DFT results

Q: What does PET-OMAD-S (machine-learned potential) give for RuAl2B6 [R-3m] (R-3m order with 42% unlike pairs)?
A: The energy per atom referenced to the R-3m-ordered phase with 67% unlike pairs is 26.02 meV atom⁻¹.